HfO2, recoiling O atom, monoclinic baddeleyite structure, axes a < b < c, β = 99°, bonded to 4 Hf, 192-atom cell at 0 K, kicked about 3° off the line of one of its bonds, away from that neighbour, 43° from pointing at a bonded neighbour, 129° from the c axis, on a line that passes 0.9 Å from the O atom 3.7 Å ahead by r²SCAN molecular dynamics -> maximum PKA displacement at a recoil energy of 11.9 eV 1.80 Å, maximum PKA displacement at a recoil energy of 14.3 eV 2.14 Å, maximum PKA displacement at a recoil energy of 17.2 eV 2.79 Å, maximum PKA displacement at a recoil energy of 20.6 eV 3.74 Å, maximum PKA displacement at a recoil energy of 24.8 eV 4.97 Å, maximum PKA displacement at a recoil energy of 29.7 eV 5.20 Å
SiO2 (silicon dioxide), Si PKA, α-quartz type, 4-fold O coordination, 180 atoms per supercell, 0 K, knock-on about 3° off [11-20], at 56° to the vector to a bonded atom, aimed 0.3 Å wide of the Si atom 4.9 Å downrange by r²SCAN molecular dynamics -> maximum PKA displacement at a recoil energy of 11.9 eV 1.56 Å, maximum PKA displacement at a recoil energy of 14.3 eV 1.86 Å, maximum PKA displacement at a recoil energy of 17.2 eV 2.03 Å, maximum PKA displacement at a recoil energy of 20.6 eV 2.31 Å, maximum PKA displacement at a recoil energy of 24.8 eV 2.72 Å, maximum PKA displacement at a recoil energy of 29.7 eV 3.29 Å